[r2SCAN+rVV10] In2O(PO4) (space group P-1): ΔHf = -2.15 eV atom⁻¹
[r²SCAN] Cu2HgS3 (space group Imm2): ΔHf = -0.23 eV atom⁻¹
[r2SCAN+rVV10] (0001) C6O3N6 surface (space group P6_3/m, no. 176): γ_surf = 0.11 J/m2
[optB88-vdW] VSe2 (space group P6_3/mmc, no. 194): cell volume per atom = 20.4 Å³ per atom
[a search for surface states (r2SCAN)] perovskite CaTiO3 (space group Pnma, no. 62) (remark: may differ on a face or cut of like energy): theoretical in-gap extent of unoccupied surface states below the bulk CBM = 0.00 eV, theoretical extent of occupied surface states into the band gap = 0.24 eV, theoretical energy range of the band gap covered by surface states = 0.24 eV
[HSE06 with spin-orbit coupling] rock-salt PbSe (space group Fm-3m, no. 225): theoretical bandgap energy = 0.15 eV; vs experiment: band gap 0.27 eV (approximate)
[an NMR calculation (GIPAW in r2SCAN-L, calibrated on measured shifts)] ordered Mg0.8Zn0.2O (space group C2/m, no. 12), element: O: average ¹⁷O chemical shift = 37 ppm
[r²SCAN] La2Ga6Al (space group P-3m1, no. 164), point defect Cl_i: volume change on inserting one Cl atom = 38.7 Å3, net cell magnetic moment change ΔM for one added Cl atom = 0.00 Bohr magnetons